A15 Cr<sub>3</sub>Ga by r2SCAN+D3 => μ<sub>spin</sub>(Cr) 2.89 Bohr magnetons